Calculated properties

binary-encounter-Bethe (BEB) theory on Hartree-Fock orbitals with an ωB97M-V threshold predicts that gaseous RhCp(CO)(NCMe) (name: (acetonitrile)(carbonyl)(cyclopentadienyl)rhodium) (remark: not checked against measurements; Hartree-Fock's electronic state may differ from DFT's) has an electron-impact ionization rate coefficient (Maxwellian electrons, kT = 2 eV) of 1.8e-15 m³/s, an electron-impact ionization rate coefficient (Maxwellian electrons, kT = 3 eV) of 8.9e-15 m³/s, an electron-impact ionization rate coefficient (Maxwellian electrons, kT = 5 eV) of 4.2e-14 m³/s and an electron-impact ionization rate coefficient (Maxwellian electrons, kT = 10 eV) of 1.9e-13 m³/s.
binary-encounter-Bethe (BEB) theory on Hartree-Fock orbitals with an ωB97M-V threshold gives gaseous ZnH(OEt) (name: ethoxohydridozinc) (remark: not checked against measurements) an electron-impact ionization rate coefficient (Maxwellian electrons, kT = 2 eV) of 2e-16 m³/s, an electron-impact ionization rate coefficient (Maxwellian electrons, kT = 3 eV) of 1.7e-15 m³/s, an electron-impact ionization rate coefficient (Maxwellian electrons, kT = 5 eV) of 1.1e-14 m³/s and an electron-impact ionization rate coefficient (Maxwellian electrons, kT = 10 eV) of 6.3e-14 m³/s.
binary-encounter-Bethe (BEB) theory on Hartree-Fock orbitals with an ωB97M-V threshold predicts that gaseous Hf(SH)3 (name: tris(sulfanyl)hafnium) (remark: not checked against measurements; Hartree-Fock's electronic state may differ from DFT's) has an electron-impact ionization rate coefficient (Maxwellian electrons, kT = 2 eV) of 8.3e-16 m³/s, an electron-impact ionization rate coefficient (Maxwellian electrons, kT = 3 eV) of 5.5e-15 m³/s, an electron-impact ionization rate coefficient (Maxwellian electrons, kT = 5 eV) of 3e-14 m³/s and an electron-impact ionization rate coefficient (Maxwellian electrons, kT = 10 eV) of 1.4e-13 m³/s.
binary-encounter-Bethe (BEB) theory on Hartree-Fock orbitals with an ωB97M-V threshold predicts that gaseous RuS3 (name: ruthenium trisulfide) (remark: not checked against measurements; Hartree-Fock's electronic state may differ from DFT's) has an electron-impact ionization rate coefficient (Maxwellian electrons, kT = 2 eV) of 5.4e-16 m³/s, an electron-impact ionization rate coefficient (Maxwellian electrons, kT = 3 eV) of 4.1e-15 m³/s, an electron-impact ionization rate coefficient (Maxwellian electrons, kT = 5 eV) of 2.5e-14 m³/s and an electron-impact ionization rate coefficient (Maxwellian electrons, kT = 10 eV) of 1.2e-13 m³/s.
binary-encounter-Bethe (BEB) theory on Hartree-Fock orbitals with an ωB97M-V threshold gives gaseous C3H8 (name: propane) (remark: not checked against measurements; its ionization threshold is unsure) an electron-impact ionization rate coefficient (Maxwellian electrons, kT = 2 eV) of 9.1e-17 m³/s, an electron-impact ionization rate coefficient (Maxwellian electrons, kT = 3 eV) of 1e-15 m³/s, an electron-impact ionization rate coefficient (Maxwellian electrons, kT = 5 eV) of 8.6e-15 m³/s and an electron-impact ionization rate coefficient (Maxwellian electrons, kT = 10 eV) of 5.3e-14 m³/s.
binary-encounter-Bethe (BEB) theory on Hartree-Fock orbitals with an ωB97M-V threshold predicts that gaseous Nb(SiH3)F4 (name: tetrafluoro(silyl)niobium) (remark: not checked against measurements; Hartree-Fock's electronic state may differ from DFT's) has an electron-impact ionization rate coefficient (Maxwellian electrons, kT = 2 eV) of 1.2e-16 m³/s, an electron-impact ionization rate coefficient (Maxwellian electrons, kT = 3 eV) of 1.1e-15 m³/s, an electron-impact ionization rate coefficient (Maxwellian electrons, kT = 5 eV) of 8.9e-15 m³/s and an electron-impact ionization rate coefficient (Maxwellian electrons, kT = 10 eV) of 5.7e-14 m³/s.
binary-encounter-Bethe (BEB) theory on Hartree-Fock orbitals with an ωB97M-V threshold predicts that gaseous GeCl2 (name: germanium dichloride) (remark: not checked against measurements) has an electron-impact ionization rate coefficient (Maxwellian electrons, kT = 2 eV) of 2.1e-16 m³/s, an electron-impact ionization rate coefficient (Maxwellian electrons, kT = 3 eV) of 1.9e-15 m³/s, an electron-impact ionization rate coefficient (Maxwellian electrons, kT = 5 eV) of 1.4e-14 m³/s and an electron-impact ionization rate coefficient (Maxwellian electrons, kT = 10 eV) of 7.1e-14 m³/s.
binary-encounter-Bethe (BEB) theory on Hartree-Fock orbitals with an ωB97M-V threshold gives gaseous AlHCl2 (name: dichlorohydridoaluminium) (remark: not checked against measurements) an electron-impact ionization rate coefficient (Maxwellian electrons, kT = 2 eV) of 1.4e-16 m³/s, an electron-impact ionization rate coefficient (Maxwellian electrons, kT = 3 eV) of 1.5e-15 m³/s, an electron-impact ionization rate coefficient (Maxwellian electrons, kT = 5 eV) of 1.2e-14 m³/s and an electron-impact ionization rate coefficient (Maxwellian electrons, kT = 10 eV) of 6.6e-14 m³/s.
binary-encounter-Bethe (BEB) theory on Hartree-Fock orbitals with an ωB97M-V threshold predicts that gaseous La(NH2) (name: amidolanthanum) (remark: not checked against measurements; its ionization threshold is unsure; Hartree-Fock's electronic state may differ from DFT's) has an electron-impact ionization rate coefficient (Maxwellian electrons, kT = 2 eV) of 7.2e-15 m³/s, an electron-impact ionization rate coefficient (Maxwellian electrons, kT = 3 eV) of 2.2e-14 m³/s, an electron-impact ionization rate coefficient (Maxwellian electrons, kT = 5 eV) of 6.2e-14 m³/s and an electron-impact ionization rate coefficient (Maxwellian electrons, kT = 10 eV) of 1.6e-13 m³/s.
binary-encounter-Bethe (BEB) theory on Hartree-Fock orbitals with an ωB97M-V threshold gives gaseous SnH2(PMe3) (name: dihydrido(trimethylphosphine)tin) (remark: not checked against measurements) an electron-impact ionization rate coefficient (Maxwellian electrons, kT = 2 eV) of 1.5e-15 m³/s, an electron-impact ionization rate coefficient (Maxwellian electrons, kT = 3 eV) of 8e-15 m³/s, an electron-impact ionization rate coefficient (Maxwellian electrons, kT = 5 eV) of 3.7e-14 m³/s and an electron-impact ionization rate coefficient (Maxwellian electrons, kT = 10 eV) of 1.5e-13 m³/s.
binary-encounter-Bethe (BEB) theory on Hartree-Fock orbitals with an ωB97M-V threshold predicts that gaseous P(OH)2 (name: dihydroxophosphorus) (remark: not checked against measurements) has an electron-impact ionization rate coefficient (Maxwellian electrons, kT = 2 eV) of 3.8e-16 m³/s, an electron-impact ionization rate coefficient (Maxwellian electrons, kT = 3 eV) of 2e-15 m³/s, an electron-impact ionization rate coefficient (Maxwellian electrons, kT = 5 eV) of 1e-14 m³/s and an electron-impact ionization rate coefficient (Maxwellian electrons, kT = 10 eV) of 4.6e-14 m³/s.
binary-encounter-Bethe (BEB) theory on Hartree-Fock orbitals with an ωB97M-V threshold gives gaseous Sn(CH2tBu)Cl3 (name: trichloro(neopentyl)tin) (remark: not checked against measurements) an electron-impact ionization rate coefficient (Maxwellian electrons, kT = 2 eV) of 3.1e-16 m³/s, an electron-impact ionization rate coefficient (Maxwellian electrons, kT = 3 eV) of 3.3e-15 m³/s, an electron-impact ionization rate coefficient (Maxwellian electrons, kT = 5 eV) of 2.7e-14 m³/s and an electron-impact ionization rate coefficient (Maxwellian electrons, kT = 10 eV) of 1.6e-13 m³/s.
binary-encounter-Bethe (BEB) theory on Hartree-Fock orbitals with an ωB97M-V threshold predicts that gaseous AlMe(NH2)2 (name: diamido(methyl)aluminium) (remark: not checked against measurements) has an electron-impact ionization rate coefficient (Maxwellian electrons, kT = 2 eV) of 3e-16 m³/s, an electron-impact ionization rate coefficient (Maxwellian electrons, kT = 3 eV) of 2.4e-15 m³/s, an electron-impact ionization rate coefficient (Maxwellian electrons, kT = 5 eV) of 1.5e-14 m³/s and an electron-impact ionization rate coefficient (Maxwellian electrons, kT = 10 eV) of 7.8e-14 m³/s.
binary-encounter-Bethe (BEB) theory on Hartree-Fock orbitals with an ωB97M-V threshold gives gaseous TiCpH3 (name: (cyclopentadienyl)trihydridotitanium) (remark: not checked against measurements; Hartree-Fock's electronic state may differ from DFT's) an electron-impact ionization rate coefficient (Maxwellian electrons, kT = 2 eV) of 4.4e-16 m³/s, an electron-impact ionization rate coefficient (Maxwellian electrons, kT = 3 eV) of 3.4e-15 m³/s, an electron-impact ionization rate coefficient (Maxwellian electrons, kT = 5 eV) of 2.1e-14 m³/s and an electron-impact ionization rate coefficient (Maxwellian electrons, kT = 10 eV) of 1.1e-13 m³/s.
binary-encounter-Bethe (BEB) theory on Hartree-Fock orbitals with an ωB97M-V threshold predicts that gaseous InF2(NH2) (name: amidodifluoroindium) (remark: not checked against measurements) has an electron-impact ionization rate coefficient (Maxwellian electrons, kT = 2 eV) of 7.2e-17 m³/s, an electron-impact ionization rate coefficient (Maxwellian electrons, kT = 3 eV) of 7.2e-16 m³/s, an electron-impact ionization rate coefficient (Maxwellian electrons, kT = 5 eV) of 5.8e-15 m³/s and an electron-impact ionization rate coefficient (Maxwellian electrons, kT = 10 eV) of 3.8e-14 m³/s.
binary-encounter-Bethe (BEB) theory on Hartree-Fock orbitals with an ωB97M-V threshold predicts that gaseous Al(iBu)3 (name: triisobutylaluminium (TIBA)) (remark: not checked against measurements) has an electron-impact ionization rate coefficient (Maxwellian electrons, kT = 2 eV) of 8.2e-16 m³/s, an electron-impact ionization rate coefficient (Maxwellian electrons, kT = 3 eV) of 6.5e-15 m³/s, an electron-impact ionization rate coefficient (Maxwellian electrons, kT = 5 eV) of 4.4e-14 m³/s and an electron-impact ionization rate coefficient (Maxwellian electrons, kT = 10 eV) of 2.4e-13 m³/s.
binary-encounter-Bethe (BEB) theory on Hartree-Fock orbitals with an ωB97M-V threshold gives gaseous WCp(CO)(NO) (name: carbonyl(cyclopentadienyl)(nitrosyl)tungsten) (remark: not checked against measurements; its ionization threshold is unsure; Hartree-Fock's electronic state may differ from DFT's; a ground state's spin is unsure) an electron-impact ionization rate coefficient (Maxwellian electrons, kT = 2 eV) of 1.4e-15 m³/s, an electron-impact ionization rate coefficient (Maxwellian electrons, kT = 3 eV) of 7.4e-15 m³/s, an electron-impact ionization rate coefficient (Maxwellian electrons, kT = 5 eV) of 3.6e-14 m³/s and an electron-impact ionization rate coefficient (Maxwellian electrons, kT = 10 eV) of 1.6e-13 m³/s.
binary-encounter-Bethe (BEB) theory on Hartree-Fock orbitals with an ωB97M-V threshold gives gaseous InMe3(NMe3) (name: trimethyl(trimethylamine)indium) (remark: not checked against measurements) an electron-impact ionization rate coefficient (Maxwellian electrons, kT = 2 eV) of 8.3e-16 m³/s, an electron-impact ionization rate coefficient (Maxwellian electrons, kT = 3 eV) of 5.5e-15 m³/s, an electron-impact ionization rate coefficient (Maxwellian electrons, kT = 5 eV) of 3.2e-14 m³/s and an electron-impact ionization rate coefficient (Maxwellian electrons, kT = 10 eV) of 1.6e-13 m³/s.
binary-encounter-Bethe (BEB) theory on Hartree-Fock orbitals with an ωB97M-V threshold gives gaseous MnCl(CO)3 (name: tricarbonylchloromanganese) (remark: not checked against measurements; its ionization threshold is unsure; Hartree-Fock's electronic state may differ from DFT's) an electron-impact ionization rate coefficient (Maxwellian electrons, kT = 2 eV) of 1.9e-16 m³/s, an electron-impact ionization rate coefficient (Maxwellian electrons, kT = 3 eV) of 1.6e-15 m³/s, an electron-impact ionization rate coefficient (Maxwellian electrons, kT = 5 eV) of 1.1e-14 m³/s and an electron-impact ionization rate coefficient (Maxwellian electrons, kT = 10 eV) of 6.8e-14 m³/s.
binary-encounter-Bethe (BEB) theory on Hartree-Fock orbitals with an ωB97M-V threshold gives gaseous RuO4 (name: ruthenium tetroxide) (remark: not checked against measurements; its ionization threshold is unsure; Hartree-Fock's electronic state may differ from DFT's) an electron-impact ionization rate coefficient (Maxwellian electrons, kT = 2 eV) of 5.4e-17 m³/s, an electron-impact ionization rate coefficient (Maxwellian electrons, kT = 3 eV) of 6.7e-16 m³/s, an electron-impact ionization rate coefficient (Maxwellian electrons, kT = 5 eV) of 6.1e-15 m³/s and an electron-impact ionization rate coefficient (Maxwellian electrons, kT = 10 eV) of 4.1e-14 m³/s.
binary-encounter-Bethe (BEB) theory on Hartree-Fock orbitals with an ωB97M-V threshold predicts that gaseous Ir(Me-amd)2 (name: bis(N,N'-dimethylacetamidinato)iridium) (remark: not checked against measurements; Hartree-Fock's electronic state may differ from DFT's) has an electron-impact ionization rate coefficient (Maxwellian electrons, kT = 2 eV) of 2.4e-15 m³/s, an electron-impact ionization rate coefficient (Maxwellian electrons, kT = 3 eV) of 1.2e-14 m³/s, an electron-impact ionization rate coefficient (Maxwellian electrons, kT = 5 eV) of 5.9e-14 m³/s and an electron-impact ionization rate coefficient (Maxwellian electrons, kT = 10 eV) of 2.6e-13 m³/s.
binary-encounter-Bethe (BEB) theory on Hartree-Fock orbitals with an ωB97M-V threshold gives gaseous LuBr2 (name: lutetium dibromide) (remark: not checked against measurements; Hartree-Fock's electronic state may differ from DFT's) an electron-impact ionization rate coefficient (Maxwellian electrons, kT = 2 eV) of 8.1e-16 m³/s, an electron-impact ionization rate coefficient (Maxwellian electrons, kT = 3 eV) of 4.8e-15 m³/s, an electron-impact ionization rate coefficient (Maxwellian electrons, kT = 5 eV) of 2.5e-14 m³/s and an electron-impact ionization rate coefficient (Maxwellian electrons, kT = 10 eV) of 1.1e-13 m³/s.
binary-encounter-Bethe (BEB) theory on Hartree-Fock orbitals with an ωB97M-V threshold predicts that gaseous RuI2(CO)4 (name: tetracarbonyldiiodoruthenium) (remark: not checked against measurements; Hartree-Fock's electronic state may differ from DFT's) has an electron-impact ionization rate coefficient (Maxwellian electrons, kT = 2 eV) of 1.3e-15 m³/s, an electron-impact ionization rate coefficient (Maxwellian electrons, kT = 3 eV) of 8.1e-15 m³/s, an electron-impact ionization rate coefficient (Maxwellian electrons, kT = 5 eV) of 4.3e-14 m³/s and an electron-impact ionization rate coefficient (Maxwellian electrons, kT = 10 eV) of 1.9e-13 m³/s.
binary-encounter-Bethe (BEB) theory on Hartree-Fock orbitals with an ωB97M-V threshold predicts that gaseous Sn(OAc) (name: (acetato)tin) (remark: not checked against measurements) has an electron-impact ionization rate coefficient (Maxwellian electrons, kT = 2 eV) of 1.1e-15 m³/s, an electron-impact ionization rate coefficient (Maxwellian electrons, kT = 3 eV) of 5.1e-15 m³/s, an electron-impact ionization rate coefficient (Maxwellian electrons, kT = 5 eV) of 2.2e-14 m³/s and an electron-impact ionization rate coefficient (Maxwellian electrons, kT = 10 eV) of 8.6e-14 m³/s.
binary-encounter-Bethe (BEB) theory on Hartree-Fock orbitals with an ωB97M-V threshold predicts that gaseous MnH(CO) (name: carbonylhydridomanganese) (remark: not checked against measurements; Hartree-Fock's electronic state may differ from DFT's) has an electron-impact ionization rate coefficient (Maxwellian electrons, kT = 2 eV) of 3.7e-16 m³/s, an electron-impact ionization rate coefficient (Maxwellian electrons, kT = 3 eV) of 2.1e-15 m³/s, an electron-impact ionization rate coefficient (Maxwellian electrons, kT = 5 eV) of 1.1e-14 m³/s and an electron-impact ionization rate coefficient (Maxwellian electrons, kT = 10 eV) of 4.8e-14 m³/s.
binary-encounter-Bethe (BEB) theory on Hartree-Fock orbitals with an ωB97M-V threshold predicts that gaseous CoH (name: cobalt monohydride) (remark: not checked against measurements; Hartree-Fock's electronic state may differ from DFT's) has an electron-impact ionization rate coefficient (Maxwellian electrons, kT = 2 eV) of 4e-16 m³/s, an electron-impact ionization rate coefficient (Maxwellian electrons, kT = 3 eV) of 2.2e-15 m³/s, an electron-impact ionization rate coefficient (Maxwellian electrons, kT = 5 eV) of 1e-14 m³/s and an electron-impact ionization rate coefficient (Maxwellian electrons, kT = 10 eV) of 3.9e-14 m³/s.
binary-encounter-Bethe (BEB) theory on Hartree-Fock orbitals with an ωB97M-V threshold predicts that gaseous Fe(CO) (name: carbonyliron) (remark: not checked against measurements; Hartree-Fock's electronic state may differ from DFT's; a ground state's spin is unsure) has an electron-impact ionization rate coefficient (Maxwellian electrons, kT = 2 eV) of 9.8e-16 m³/s, an electron-impact ionization rate coefficient (Maxwellian electrons, kT = 3 eV) of 4.3e-15 m³/s, an electron-impact ionization rate coefficient (Maxwellian electrons, kT = 5 eV) of 1.6e-14 m³/s and an electron-impact ionization rate coefficient (Maxwellian electrons, kT = 10 eV) of 5.9e-14 m³/s.
binary-encounter-Bethe (BEB) theory on Hartree-Fock orbitals with an ωB97M-V threshold gives gaseous InMe2(nBu) (name: butyldimethylindium) (remark: not checked against measurements) an electron-impact ionization rate coefficient (Maxwellian electrons, kT = 2 eV) of 5.8e-16 m³/s, an electron-impact ionization rate coefficient (Maxwellian electrons, kT = 3 eV) of 4.3e-15 m³/s, an electron-impact ionization rate coefficient (Maxwellian electrons, kT = 5 eV) of 2.7e-14 m³/s and an electron-impact ionization rate coefficient (Maxwellian electrons, kT = 10 eV) of 1.4e-13 m³/s.
binary-encounter-Bethe (BEB) theory on Hartree-Fock orbitals with an ωB97M-V threshold gives gaseous SiHMeCl2 (name: dichloro(methyl)silane) (remark: not checked against measurements) an electron-impact ionization rate coefficient (Maxwellian electrons, kT = 2 eV) of 1.5e-16 m³/s, an electron-impact ionization rate coefficient (Maxwellian electrons, kT = 3 eV) of 1.7e-15 m³/s, an electron-impact ionization rate coefficient (Maxwellian electrons, kT = 5 eV) of 1.3e-14 m³/s and an electron-impact ionization rate coefficient (Maxwellian electrons, kT = 10 eV) of 7.9e-14 m³/s.
binary-encounter-Bethe (BEB) theory on Hartree-Fock orbitals with an ωB97M-V threshold gives gaseous SI (name: sulfur monoiodide) (remark: not checked against measurements) an electron-impact ionization rate coefficient (Maxwellian electrons, kT = 2 eV) of 4.1e-16 m³/s, an electron-impact ionization rate coefficient (Maxwellian electrons, kT = 3 eV) of 2.9e-15 m³/s, an electron-impact ionization rate coefficient (Maxwellian electrons, kT = 5 eV) of 1.7e-14 m³/s and an electron-impact ionization rate coefficient (Maxwellian electrons, kT = 10 eV) of 7.5e-14 m³/s.
binary-encounter-Bethe (BEB) theory on Hartree-Fock orbitals with an ωB97M-V threshold gives gaseous Cu(nacnac)(PH3) (name: (N,N'-dimethyl-2,4-pentanediiminato)(phosphine)copper) (remark: not checked against measurements; Hartree-Fock's electronic state may differ from DFT's) an electron-impact ionization rate coefficient (Maxwellian electrons, kT = 2 eV) of 1.6e-15 m³/s, an electron-impact ionization rate coefficient (Maxwellian electrons, kT = 3 eV) of 8e-15 m³/s, an electron-impact ionization rate coefficient (Maxwellian electrons, kT = 5 eV) of 4e-14 m³/s and an electron-impact ionization rate coefficient (Maxwellian electrons, kT = 10 eV) of 1.9e-13 m³/s.
binary-encounter-Bethe (BEB) theory on Hartree-Fock orbitals with an ωB97M-V threshold predicts that gaseous LiMe (name: methyllithium) (remark: not checked against measurements) has an electron-impact ionization rate coefficient (Maxwellian electrons, kT = 2 eV) of 7.4e-16 m³/s, an electron-impact ionization rate coefficient (Maxwellian electrons, kT = 3 eV) of 3.8e-15 m³/s, an electron-impact ionization rate coefficient (Maxwellian electrons, kT = 5 eV) of 1.7e-14 m³/s and an electron-impact ionization rate coefficient (Maxwellian electrons, kT = 10 eV) of 6.2e-14 m³/s.